Simulation summary

Within rev-vdW-DF2//r2SCAN+rVV10, the reaction Cl* + H* → HCl(g) (recombinative desorption) with one atom from each of two neighbouring top atoms that aren't dimerised (GeH-Cl and GeH-H) on otherwise H-covered Si(001)-2×1, with its top three layers of Ge (2.36 nm² cell) (remark: not checked against measurements) is found to have a reaction energy (to the separated products) of 0.44 eV, a reaction energy (to the adsorbed products, before desorption) of 0.30 eV and a desorption energy of the gaseous product of 0.14 eV. Within HISS, self-trapped holes (a peroxide at charge +2) in amorphous In-Ga-Zn oxide (In:Ga:Zn = 1:2:1) (on atoms within a few Å of an O site at the top of the valence band, originally bonded to Ga at 1.92 Å, Zn at 1.92 Å, Zn at 1.95 Å, In at 2.41 Å) (remark: a learned potential made the glass; not checked against measurements, and a related check on crystals missed; one site in one model) is found to have a transition level below conduction band (+2/0) of 1.82 eV and a transition level above valence band (+2/0) of 1.67 eV. The extrinsic (extra-plane) stacking fault on (0001) in beryllium monoxide (space group P6_3mc) was studied in PBEsol on r2SCAN geometries, where its step in an electron's potential energy across the fault (going towards the cation face) equals -0.405 eV. Within PBEsol, v_{Mo}-mediated Ga_{Mo} diffusion in bcc molybdenum (path: the lowest for long-range travel) (remark: this method missed its lab check) is found to have a migration volume (positive if pressure raises the barrier) of -0.3 Å³, a slope of the migration barrier with tensile biaxial strain in the (110) plane (minimum over orientations) of -46 meV/%, a slope of the migration barrier with tensile biaxial strain in the (110) plane (maximum over orientations) of 54 meV/%, a slope of the migration barrier with tensile strain under uniaxial stress along [100] (minimum over orientations) of -18 meV/% and a slope of the migration barrier with tensile strain under uniaxial stress along [100] (maximum over orientations) of 14 meV/%.